K3Cu3S4 (P-6m2), wavelength: 633, thickness: 10 by r2SCAN, for the best-conducting or the mean polarisation → lowest plasmon energy ħω_p (highest-conductivity or averaged polarization) 1.93 eV
Ca2Cu6As5 (I4/mmm) by r2SCAN, for the best-conducting or the mean polarisation (remark: above a zero of ε1 at 1.07 eV that is too damped to count) → lowest plasmon energy ħω_p (highest-conductivity or averaged polarization) 15.47 eV
Mg2Pd4SnSi (P4/mmm) by r2SCAN, for the best-conducting or the mean polarisation → lowest plasmon energy ħω_p (highest-conductivity or averaged polarization) 2.30 eV
BaCu2As2 (I4/mmm) by r2SCAN, for the best-conducting or the mean polarisation → lowest plasmon energy ħω_p (highest-conductivity or averaged polarization) 1.62 eV
BaCaNb2O6 (Imm2) by r2SCAN, for the best-conducting or the mean polarisation → lowest plasmon energy ħω_p (highest-conductivity or averaged polarization) 2.07 eV
Ba2CaHg (P4/mmm) by r2SCAN, for the best-conducting or the mean polarisation → lowest plasmon energy ħω_p (highest-conductivity or averaged polarization) 3.76 eV
YCI (C2/m) by r2SCAN+rVV10, for the best-conducting or the mean polarisation → lowest plasmon energy ħω_p (highest-conductivity or averaged polarization) 2.29 eV
Cs2SbBr4 (I4/mmm) by r2SCAN+rVV10, for the best-conducting or the mean polarisation → lowest plasmon energy ħω_p (highest-conductivity or averaged polarization) 2.41 eV
Zr2AuH2 (I4/mmm) by r2SCAN, for the best-conducting or the mean polarisation (remark: above a zero of ε1 at 1.87 eV that is too damped to count) → lowest plasmon energy ħω_p (highest-conductivity or averaged polarization) 13.46 eV
NaSc4Se5 (R3m) by r2SCAN+rVV10, for the best-conducting or the mean polarisation → lowest plasmon energy ħω_p (highest-conductivity or averaged polarization) 1.83 eV
Y2GeTe7 (Cmmm) by r2SCAN+D4, for the best-conducting or the mean polarisation → lowest plasmon energy ħω_p (highest-conductivity or averaged polarization) 16.71 eV
ThHg6 (P4/mmm) by r2SCAN, for the best-conducting or the mean polarisation → lowest plasmon energy ħω_p (highest-conductivity or averaged polarization) 8.80 eV
fluorite-type PtGa2 (Fm-3m), wavelength: 633, thickness: 10 by PBEsol, for the best-conducting or the mean polarisation (remark: above a zero of ε1 at 2.69 eV that is too damped to count) → lowest plasmon energy ħω_p (highest-conductivity or averaged polarization) 14.48 eV
NbPt2 (Immm), wavelength: 633, thickness: 10 by r2SCAN, for the best-conducting or the mean polarisation → lowest plasmon energy ħω_p (highest-conductivity or averaged polarization) 12.64 eV
NaBaAg (P-6m2) by r2SCAN, for the best-conducting or the mean polarisation → lowest plasmon energy ħω_p (highest-conductivity or averaged polarization) 5.34 eV
Ba4Mg21Te5 (P321), wavelength: 633, thickness: 10 by r2SCAN+rVV10, for the best-conducting or the mean polarisation → lowest plasmon energy ħω_p (highest-conductivity or averaged polarization) 10.55 eV